Calculated properties

At the PET-OMAD-S (machine-learned potential) level, the (0 1 0) Sc2InAlN4 surface (C2/m, no. 12) (4.8 Å slab) shows an E_surf of 2.43 J/m2.
According to PBE+rVV10L, the (0 1 0) YIn2N3 surface (Immm, no. 71) (7.2 Å slab) has an E_vac − E_VBM of 4.11 eV.
At the PBEsol level, the (0 0 1) orthorhombic Mo2C surface (5.2 Å slab) shows an E_surf of 3.55 J/m2.
According to PBE, CaSc2CO2 (I4/mmm) has a lattice parameter a of 3.910 angstrom and a unit cell dimension c of 11.92 angstrom.
Experimentally, Mn2As (P4/nmm) has an ordered moment of 3.5 μB (tetragonal, for Mn, 290 K, Mn II site). According to PBE, Cu2Sb-type Mn2As has an average DOS within approximately ±0.4 eV of the Fermi level of 0.674 states/eV per atom, a spin polarization near the Fermi level of -27.79 % and a maximum local spin moment of 3.048 Bohr magnetons.
At the PBEsol level, the (1 1 0) Heusler TiCo2Sn surface (Fm-3m, no. 225) (6.4 Å slab) shows an average distance from each atom to its closest neighbor of 2.485 angstrom, a film thickness t from the outermost nuclear positions of 4.699 angstrom and a shortest interatomic distance d_min of 2.411 angstrom.
At the LDA level, the (1 0 0) alpha-Bi2O3 surface (P21/c, no. 14) (10.8 Å slab) (remark: doubtful: it includes the strain energy of another functional's geometry) shows an E_surf of 0.78 J/m2.
According to LDA, Zn2SnSiN4 (Pc, no. 7) (remark: doubtful: it includes the strain energy of another functional's geometry) has an enthalpy of formation of -0.61 eV/atom.
According to PBEsol, the (0 0 1) PtPdGeSi surface (P21/m, no. 11) (18.2 Å slab) has an average DOS within approximately ±0.2 eV of the Fermi level of 0.285 states/eV per atom.
According to PBEsol, the Cu_{Zn} defect in MgZnO2 (P4/mmm, no. 123) (-1.5% (001) epitaxial strain, dopant fraction 1/8) has a total spin moment per cell of 1 Bohr magnetons and a maximum local spin moment of 0.552 Bohr magnetons.
At the PET-OMAD-S (machine-learned potential) level, Al3B2P5 (Imm2, no. 44) shows an atomic volume of 16.4 A^3/atom.
According to LDA, Zn4SnGeSi2N8 (P1) has a calculated E_gap of 1.78 eV.
According to r2SCAN+rVV10, the Va_{Sn}^× defect in Si2GeSn (P-4m2, no. 115) (32-atom supercell, elemental reference states) (remark: doubtful: it includes the strain energy of another functional's geometry) has a defect formation enthalpy ΔHf of 3.40 eV.
According to r2SCAN, the (010) surface of Cd3S2Se (Imm2) (6.3 Å film) has an E_surf of 0.48 J/m2.
At the HSE06@PBE level, a 2D sheet of Ga6TeSe2S3 (remark: doubtful) shows an EA of 3.83 eV.
According to r2SCAN, the (11-20) InGaTe2 surface (R-3m, no. 166) (4.3 Å slab) has a calculated min. direct gap of 0.802 eV.
At the PBEsol level, the (0 1 0) PdNiSi2 surface (Pmn21, no. 31) (16.1 Å slab) shows an average DOS within approximately ±0.2 eV of the Fermi level of 0.396 states/eV per atom.
According to PET-OMat-S+D3(BJ) (machine-learned potential), the (0 0 1) SnS2 surface (Fd-3m, no. 227) (10.4 Å slab) has an E_surf of 0.53 J/m2.
At the SevenNet-0+D3(BJ) (machine-learned potential) level, Ga3Al2InN6 (P31m, no. 157) shows an incompressibility of 183 GPa.
At the PBEsol level, the (010) surface of CoFe (Cmmm) (6.0 Å film) shows an average DOS within approximately ±0.2 eV of the Fermi level of 0.888 states/eV per atom, a spin polarization near the Fermi level of -57.23 % and a maximum local spin moment of 2.738 Bohr magnetons.
At the PBE level, a slab model of the (111) surface of Cu (roughly 8 Å in thickness, outermost Cu sites occupied by Pd) (remark: doubtful) shows a work function Φ of 5.10 eV.
According to rSCAN, WMo (Cmmm) (remark: doubtful) has an average DOS within approximately ±0.4 eV of the Fermi level of 0.510 states/eV per atom.
At the PBEsol level, TiSi3O8 (Immm, no. 71) shows a harmonic mean of the directional hole effective masses of 1.430 m0 and an energy relative to the composition-weighted average of TiO2 and SiO2 in their P42/mnm forms of 67.35 meV per atom.
According to LDA, the (010) surface of orthorhombic InS (Pnnm) (16.0 Å film) (remark: doubtful: it includes the strain energy of another functional's geometry) has an E_surf of 0.88 J/m2.
According to PBE, the Va_{N}^× defect in HfN (I4/mmm, no. 139) (+0.75% biaxial strain in the (001) plane, 32-atom supercell) has an average DOS within approximately ±0.4 eV of the Fermi level of 0.333 states/eV per atom.
According to rev-vdW-DF2, the Cr_{Mo} defect in TiMoS4 (P-6m2, no. 187) (1/4 substitution) (remark: doubtful) has an average DOS within approximately ±0.4 eV of the Fermi level of 0.233 states/eV per atom.
At the RPBE level, the Sb_{Si} defect (site 2 of 2) in GeSi5N8 (I-4, no. 82) (1/10 substitution) shows a total spin moment per cell of 0.943 Bohr magnetons and a maximum local spin moment of 0.181 Bohr magnetons.
Measurements on bulk MgO (Fm-3m) find a band gap of 7.8 eV (direct). At the PBEsol level, the (1 1 0) MgO surface (Fm-3m, no. 225) (4.5 Å slab) shows a calculated min. direct gap of 1.305 eV.
According to PET-OMat-S (machine-learned potential), the (0 1 0) PdNiGeSi surface (Pmc21, no. 26) (6.1 Å slab) has an E_surf of 1.30 J/m2.
At the MACE-MPA-0 (machine-learned potential) level, Mg2CdZnO4 (Amm2) shows an incompressibility of 94 GPa.
At the PBEsol level, a neutral Zn vacancy in CdZnO2 (Pmn21) (32-atom cell) shows an average nearest-neighbor outward relaxation at the defect site of 0.237 angstrom and a maximum host-atom displacement of 0.316 angstrom.
At the PW91 level, the Va_{In}^× defect in InGa2As3 (Cm, no. 8) (simulation box of 30 atoms) shows a calculated widest band gap in the vicinity of the Fermi level of 0.283 eV and a calculated energy separation between the highest filled and lowest empty states of 0.000 eV.